Simulation summary

formula; system; functional; remark; result
Si(OSiH3)3-OSiH3 + HF2⁻ + NH4⁺ reaction (aqueous, Si-O cleavage, SiO2 cluster model); 3 additional explicit water molecules, 1 M preassociated etchant, alternative associative pathway, not the lowest path found; PBE0-D3(BJ)/SMD//B3LYP-D4; this method missed its lab check; Gibbs energy barrier at 25 °C (largest rise from the reactants or any minimum reached first) 63.7 kJ/mol
aqueous oxidation of the Si-As bond of SiH2(OH)-AsH2 (a cluster model of arsenic-doped silicon) by ClO⁻; +3 explicit H2O, 1 M etchant, 1-step oxidation; r²SCAN-D4/SMD//B3LYP-D4; "this method missed its lab check; only the oxidant's O transfer was searched, and its Cl transfer may be much faster"; "Gibbs energy barrier at 25 °C (largest rise from the reactants or any minimum reached first) 32.6 kJ/mol; log10 of the Eyring rate per bond in s⁻¹ (25 °C, 1 mol/L of etchant) 7.1"
wet-etch step in which aqueous OH⁻ breaks the Ti-O bond of the TiO2 cluster model TiF3-OTi(OH)3; 3 additional explicit water molecules, 1 M etchant, hydrolysis; ωB97M-V/C-PCM//B3LYP-D4; "this method missed its lab check; rough, as its top isn't a saddle; the metal has fewer neighbors than in many solids, so may react far more easily than its film; the metal may hold too few waters; ωB97M-V's barriers on metals are below measured ones; forms with a further bridge, which can be much lower, were left out"; "Gibbs energy barrier at 25 °C (largest rise from the reactants or any minimum reached first) 41.1 kJ/mol; log10 of the Eyring rate per bond in s⁻¹ (25 °C, 1 mol/L of etchant) 5.6"
two-HF pathway for Si–N cleavage of the silicon nitride model cluster Si(NH2)2(OH)-NH2 in water; 3 additional explicit water molecules, 1 M preassociated etchant, alternative associative pathway, not the lowest path found; ωB97M-V/SMD//B3LYP-D4; "this method missed its lab check; ωB97M-V's Si-N barriers are far below those from measured etch rates"; Gibbs energy barrier at 25 °C (largest rise from the reactants or any minimum reached first) 48.7 kJ/mol
the aqueous oxidation of the Si-Si bond of SiH2F-SiH3 (a cluster model of silicon) by ClO⁻; 3 further explicit waters, etchant at 1 mol/L, multistep oxidation; LC-ωPBE-D3(BJ)/SMD//B3LYP-D4; "this method missed its lab check; rough, as its top isn't a saddle; only the oxidant's O transfer was searched, and its Cl transfer may be much faster"; "Gibbs energy barrier at 25 °C (largest rise from the reactants or any minimum reached first) 51.2 kJ/mol; log10 of the Eyring rate per bond in s⁻¹ (25 °C, 1 mol/L of etchant) 3.8"
the aqueous oxidation of the Si-H bond of Si(OH)-H on an edge of a ten-atom cage cut from silicon and capped with H, as on a (100) face (a cluster model of silicon) by H2O2 with HF; 3 further explicit waters, etchant at 1 mol/L, its parts already together, an alternative to the lowest path found, one-step oxidation; ωB97M-V/SMD//B3LYP-D4; "this method missed its lab check; probably too high, as this functional overestimates saddles with a long O-O bond"; Gibbs energy barrier at 25 °C (largest rise from the reactants or any minimum reached first) 139.3 kJ/mol
the aqueous cleavage of the Zn-O bond of Zn(OH)(H2O)2-OGa(OH)2(H2O) (a cluster model of an oxide of In, Ga, Zn or Sn, such as IGZO or ITO) by HF with H3O⁺; 3 further explicit waters, etchant at 1 mol/L, its parts already together, a path on which the metal first binds the new group; LC-ωPBE-D3(BJ)/SMD//B3LYP-D4; "this method missed its lab check; the metal has fewer neighbors than in many solids, so may react far more easily than its film; the metal may hold too few waters; ωB97M-V's barriers on metals are below measured ones; forms with a further bridge, which can be much lower, were left out"; "Gibbs energy barrier at 25 °C (largest rise from the reactants or any minimum reached first) 31.8 kJ/mol; log10 of the Eyring rate per bond in s⁻¹ (25 °C, 1 mol/L of preassociated etchant) 7.2"
aqueous oxidation of the Si-Si bond of SiH(OH)-SiH2 in the ring SiH(OH)(SiH2)3 (a cluster model of amorphous silicon) by HO2⁻; 3 more waters included explicitly, 1 mol dm⁻³ etchant, oxidation proceeds stepwise; ωB97M-V/SMD//B3LYP-D4; this method missed its lab check; "Gibbs energy barrier at 25 °C (largest rise from the reactants or any minimum reached first, even off the path) 41.8 kJ/mol; log10 of the Eyring rate per bond in s⁻¹ (25 °C, 1 mol/L of etchant) 5.5"
aqueous acid attack by H3O⁺ on cluster-modeled SnO (Sn(OH)-OSnOH) with hydrolytic Sn-O bond rupture; 3 additional explicit water molecules, 1 M etchant, hydrolysis; r²SCAN-D4/SMD//B3LYP-D4; "this method missed its lab check; rough, as its top isn't a saddle; the metal has fewer neighbors than in many solids, so may react far more easily than its film; the metal may hold too few waters; ωB97M-V's barriers on metals are below measured ones; forms with a further bridge, which can be much lower, were left out"; "Gibbs energy barrier at 25 °C (largest rise from the reactants or any minimum reached first) 37.4 kJ/mol; log10 of the Eyring rate per bond in s⁻¹ (25 °C, 1 mol/L of etchant) 6.2"
Si–N bond cleavage by OH⁻ at SiF2-NH in the SiF2NH(SiH2NH) ring (silicon nitride cluster model) in aqueous solution; plus 3 explicit H2O, etchant conc. 1 M, proceeding associatively; ωB97M-V/SMD//B3LYP-D4; "this method missed its lab check; ωB97M-V's Si-N barriers are far below those from measured etch rates"; "Gibbs energy barrier at 25 °C (largest rise from the reactants or any minimum reached first) 36.7 kJ/mol; log10 of the Eyring rate per bond in s⁻¹ (25 °C, 1 mol/L of etchant) 6.4; log10 of the second-order Eyring rate constant per bond in L mol⁻¹ s⁻¹ (25 °C, dilute limit) 6.4"
aqueous TaO(OH)2-OTaO(OH)2 + H3PO4 reaction (Ta–O cleavage, Ta2O5 cluster model); 3 added explicit waters, c(etchant) = 1 mol/L, via initial addition of the new group to the metal; ωB97M-V/SMD//B3LYP-D4; "this method missed its lab check; the metal has fewer neighbors than in many solids, so may react far more easily than its film; the metal may hold too few waters; ωB97M-V's barriers on metals are below measured ones; forms with a further bridge, which can be much lower, were left out"; "Gibbs energy barrier at 25 °C (largest rise from the reactants or any minimum reached first) 60.5 kJ/mol; log10 of the Eyring rate per bond in s⁻¹ (25 °C, 1 mol/L of etchant) 2.2"
wet-etch step in which aqueous OH⁻ breaks the Si-O bond of the SiO2 cluster model SiF3-OSiH3; plus 2 explicit H2O, etchant conc. 1 M, proceeding associatively; DLPNO-CCSD(T)/CBS//B3LYP-D4 plus ωB97M-V/SMD solvation; this method missed its lab check; "Gibbs energy barrier at 25 °C (largest rise from the reactants or any minimum reached first) 85.4 kJ/mol; log10 of the Eyring rate per bond in s⁻¹ (25 °C, 1 mol/L of etchant) -2.2"
aqueous cleavage of the Zn-O bond of Zn(OH)(H2O)2-OIn(OH)2(H2O) (a cluster model of an oxide of In, Ga, Zn or Sn, such as IGZO or ITO) by acid hydrolysis with H3O⁺; 3 additional explicit water molecules, 1 M etchant, hydrolysis; LC-ωPBE-D3(BJ)/SMD//B3LYP-D4; "this method missed its lab check; the metal has fewer neighbors than in many solids, so may react far more easily than its film; the metal may hold too few waters; ωB97M-V's barriers on metals are below measured ones; forms with a further bridge, which can be much lower, were left out"; "Gibbs energy barrier at 25 °C (largest rise from the reactants or any minimum reached first) 26.9 kJ/mol; log10 of the Eyring rate per bond in s⁻¹ (25 °C, 1 mol/L of etchant) 8.1"
aqueous cleavage of the Si-O bond of Si(CH3)2-O in the ring Si(CH3)2O(SiH2O) (a cluster model of a low-k organosilicate) by acid hydrolysis with H3O⁺; 3 added explicit waters, c(etchant) = 1 mol/L, direct no-adduct path instead of the lowest path located; DLPNO-CCSD(T)/CBS//B3LYP-D4 plus ωB97M-V/SMD solvation; "this method missed its lab check; probably too high, as the hydronium must stay beside the bond"; Gibbs energy barrier at 25 °C (largest rise from the reactants or any minimum reached first) 58.1 kJ/mol
aqueous-phase rupture of the Si–O linkage in Si(OH)3-OGe(OH)3, a cluster mimicking the oxide on SiGe, by H3PO4 in the presence of H3O⁺; cluster + 3 explicit waters, 1 mol dm⁻³ etchant as a preassociated complex, alternative path no. 2, associative; LC-ωPBE-D3(BJ)/SMD//B3LYP-D4; this method missed its lab check; Gibbs energy barrier at 25 °C (largest rise from the reactants or any minimum reached first) 58.5 kJ/mol
aqueous acid attack by H3O⁺ on cluster-modeled InP (In(OH)2(H2O)-PH2) with hydrolytic In-P bond rupture; cluster-continuum, 1 added explicit waters, etchant at 1 M, hydrolysis path; r²SCAN-D4/SMD//B3LYP-D4; "this method missed its lab check; the metal has fewer neighbors than in many solids, so may react far more easily than its film; the metal may hold too few waters; with so few waters the barrier may be far off; ωB97M-V's barriers on metals are below measured ones"; "Gibbs energy barrier at 25 °C (largest rise from the reactants or any minimum reached first) 91.1 kJ/mol; log10 of the Eyring rate per bond in s⁻¹ (25 °C, 1 mol/L of etchant) -3.2"
aqueous cleavage of the Hf-N bond of Hf(NH2)3-NHHf(NH2)3 (a cluster model of a nitrogen-rich nitride of Hf) by HF2⁻; alternative path (not the lowest found) with the incoming ligand adding to the metal first, 3 extra explicit waters, 1 M etchant; PBE0-D3(BJ)/SMD//B3LYP-D4; "this method missed its lab check; the metal has fewer neighbors than in many solids, so may react far more easily than its film; the metal may hold too few waters; ωB97M-V's barriers on metals are below measured ones; forms with a further bridge, which can be much lower, were left out"; Gibbs energy barrier at 25 °C (largest rise from the reactants or any minimum reached first) 43.3 kJ/mol
aqueous Hf(OH)3-OHf(OH)3 + HF reaction (Hf–O cleavage, HfO2 cluster model); 6 added explicit waters, c(etchant) = 1 mol/L, via initial addition of the new group to the metal; ωB97M-V/SMD//B3LYP-D4; "this method missed its lab check; the metal has fewer neighbors than in many solids, so may react far more easily than its film; the metal may hold too few waters; ωB97M-V's barriers on metals are below measured ones; forms with a further bridge, which can be much lower, were left out"; "Gibbs energy barrier at 25 °C (largest rise from the reactants or any minimum reached first) 53.0 kJ/mol; log10 of the Eyring rate per bond in s⁻¹ (25 °C, 1 mol/L of etchant) 3.5"
oxidation of the Si–Si bond in the silicon cluster model Si(OH)3–SiH2SiH3 by aqueous peracetic acid; 3 more waters included explicitly, 1 mol dm⁻³ etchant, oxidation proceeds stepwise; ωB97M-V/C-PCM//B3LYP-D4; this method missed its lab check; "Gibbs energy barrier at 25 °C (largest rise from the reactants or any minimum reached first) 78.4 kJ/mol; log10 of the Eyring rate per bond in s⁻¹ (25 °C, 1 mol/L of etchant) -0.9"
the aqueous cleavage of the Si-C bond of Si(OH)3-CH3 (a cluster model of a low-k organosilicate) by HF2⁻; 4 further explicit waters, etchant at 1 mol/L, associative path; DLPNO-CCSD(T)/CBS//B3LYP-D4 plus ωB97M-V/SMD solvation; this method missed its lab check; "Gibbs energy barrier at 25 °C (largest rise from the reactants or any minimum reached first) 159.6 kJ/mol; log10 of the Eyring rate per bond in s⁻¹ (25 °C, 1 mol/L of etchant) -15.2"
Zn-O bond cleavage in Zn(OH)(H2O)2-OZn(OH)(H2O)2 (a cluster model for In, Ga, Zn or Sn oxides such as IGZO or ITO) by H2PO4⁻ in aqueous solution; alternative path (not the lowest found) with the incoming ligand adding to the metal first, 3 extra explicit waters, 1 M etchant; LC-ωPBE-D3(BJ)/SMD//B3LYP-D4; "this method missed its lab check; the metal has fewer neighbors than in many solids, so may react far more easily than its film; the metal may hold too few waters; ωB97M-V's barriers on metals are below measured ones; forms with a further bridge, which can be much lower, were left out"; Gibbs energy barrier at 25 °C (largest rise from the reactants or any minimum reached first) 19.3 kJ/mol
aqueous cleavage of the Ti-O bond of Ti(OH)3-OTi(OH)3 (a cluster model of TiO2) by oxalic acid; 3 added explicit waters, c(etchant) = 1 mol/L, via initial addition of the new group to the metal; LC-ωPBE-D3(BJ)/SMD//B3LYP-D4; "this method missed its lab check; the metal has fewer neighbors than in many solids, so may react far more easily than its film; the metal may hold too few waters; ωB97M-V's barriers on metals are below measured ones; forms with a further bridge, which can be much lower, were left out"; "Gibbs energy barrier at 25 °C (largest rise from the reactants or any minimum reached first) 50.0 kJ/mol; log10 of the Eyring rate per bond in s⁻¹ (25 °C, 1 mol/L of etchant) 4.0"
Si-N bond-breaking reaction in wet etching of silicon nitride (modeled as a Si(NH2)2(OH)-NH2 cluster) by aqueous OH⁻ with N(CH3)4⁺; 3 extra explicit H2O, [preassociated etchant] = 1 M, associative mechanism; LC-ωPBE-D3(BJ)/SMD//B3LYP-D4; "this method missed its lab check; ωB97M-V's Si-N barriers are far below those from measured etch rates"; "Gibbs energy barrier at 25 °C (largest rise from the reactants or any minimum reached first) 69.3 kJ/mol; log10 of the Eyring rate per bond in s⁻¹ (25 °C, 1 mol/L of preassociated etchant) 0.6"
the aqueous cleavage of the Si-Si bond of SiH3-SiH3 (a cluster model of silicon) by F⁻; 4 further explicit waters, etchant at 1 mol/L, associative path; r²SCAN-D4/SMD//B3LYP-D4; "this method missed its lab check; rough, as its top isn't a saddle"; "Gibbs energy barrier at 25 °C (largest rise from the reactants or any minimum reached first) 89.7 kJ/mol; log10 of the Eyring rate per bond in s⁻¹ (25 °C, 1 mol/L of etchant) -2.9"
oxidation of the Ge–Si bond in the SiGe cluster model Ge(SiH3)2(OH)-SiH3 by H2O2 in aqueous solution; 3 further explicit waters, etchant at 1 mol/L, a second alternative to the lowest path found, multistep oxidation; ωB97M-V/C-PCM//B3LYP-D4; "this method missed its lab check; ωB97M-V's barriers for Ge and SiGe are far above those from measured etch rates"; Gibbs energy barrier at 25 °C (largest rise from the reactants or any minimum reached first) 94.7 kJ/mol
aqueous cleavage of the Si-N bond of Si(OPO(OH)2)(OH)2-NHSiH3 (a cluster model of nitride in phosphoric acid) by HF2⁻ with NH4⁺; 3 extra explicit H2O, [preassociated etchant] = 1 M, associative mechanism; r²SCAN-D4/SMD//B3LYP-D4; "this method missed its lab check; ωB97M-V's Si-N barriers are far below those from measured etch rates"; "Gibbs energy barrier at 25 °C (largest rise from the reactants or any minimum reached first) 18.1 kJ/mol; log10 of the Eyring rate per bond in s⁻¹ (25 °C, 1 mol/L of preassociated etchant) 9.6"
the aqueous cleavage of the Si-O bond of Si(CH3)(OH)2-OSiH3 (a cluster model of a low-k organosilicate) by HF2⁻; no further explicit waters, etchant at 1 mol/L, associative path; PBE0-D3(BJ)/SMD//B3LYP-D4; "this method missed its lab check; with so few waters the barrier may be far off"; "Gibbs energy barrier at 25 °C (largest rise from the reactants or any minimum reached first) 52.4 kJ/mol; log10 of the Eyring rate per bond in s⁻¹ (25 °C, 1 mol/L of etchant) 3.6"
GeH(SiH3)(OH)-SiH3 + NH4⁺/F⁻ (aqueous Ge–Si cleavage, SiGe cluster model); extra explicit H2O: 3, etchant: 1 mol/L, preassociated, pathway: direct, no adduct; r²SCAN-D4/SMD//B3LYP-D4; "this method missed its lab check; rough, as its top isn't a saddle; ωB97M-V's barriers for Ge and SiGe are far above those from measured etch rates"; "Gibbs energy barrier at 25 °C (largest rise from the reactants or any minimum reached first) 135.9 kJ/mol; log10 of the Eyring rate per bond in s⁻¹ (25 °C, 1 mol/L of preassociated etchant) -11.0"
the aqueous cleavage of the Si-C bond of Si(OH)3-CH3 (a cluster model of a low-k organosilicate) by OH⁻; 6 further explicit waters, etchant at 1 mol/L, associative path; ωB97M-V/C-PCM//B3LYP-D4; "this method missed its lab check; B3LYP-D4 and ωB97M-V disagree, so the saddle may be misplaced"; "Gibbs energy barrier at 25 °C (largest rise from the reactants or any minimum reached first) 133.8 kJ/mol; log10 of the Eyring rate per bond in s⁻¹ (25 °C, 1 mol/L of etchant) -10.6"
F⁻-induced Zr–O bond scission in the ZrO2 model cluster Zr(OH)3-OZr(OH)3 in water; 3 added explicit waters, c(etchant) = 1 mol/L, via initial addition of the new group to the metal; r²SCAN-D4/SMD//B3LYP-D4; "this method missed its lab check; the metal has fewer neighbors than in many solids, so may react far more easily than its film; the metal may hold too few waters; ωB97M-V's barriers on metals are below measured ones; forms with a further bridge, which can be much lower, were left out"; "Gibbs energy barrier at 25 °C (largest rise from the reactants or any minimum reached first) 46.4 kJ/mol; log10 of the Eyring rate per bond in s⁻¹ (25 °C, 1 mol/L of etchant) 4.7"
wet-etch step in which aqueous OH⁻ breaks the Zn-Te bond of the ZnTe cluster model Zn(OH)(H2O)2-TeH; 3 additional explicit water molecules, 1 M etchant, hydrolysis; LC-ωPBE-D3(BJ)/SMD//B3LYP-D4; "this method missed its lab check; the metal has fewer neighbors than in many solids, so may react far more easily than its film; the metal may hold too few waters; ωB97M-V's barriers on metals are below measured ones"; "Gibbs energy barrier at 25 °C (largest rise from the reactants or any minimum reached first) 42.4 kJ/mol; log10 of the Eyring rate per bond in s⁻¹ (25 °C, 1 mol/L of etchant) 5.4"
silicon nitride wet-etch step in which aqueous F⁻ with NH4⁺ breaks the Si-N bond of the model cluster Si(NH2)(OH)2-NH2; 3 additional explicit water molecules, 1 M preassociated etchant, alternative associative pathway, not the lowest path found; ωB97M-V/SMD//B3LYP-D4; "this method missed its lab check; ωB97M-V's Si-N barriers are far below those from measured etch rates"; Gibbs energy barrier at 25 °C (largest rise from the reactants or any minimum reached first) 49.6 kJ/mol